First-principles data

formula  system  method  remark  segregation energy relative to a substitutional site in bulk Rh (negative = favorable segregation) [eV]
Cu at the Σ9 (221)[1-10] symmetric tilt grain boundary in fcc Rh  substituting on the most compressed Rh site, one solute atom per 0.87 nm²  r²SCAN  this method missed its lab check  -0.13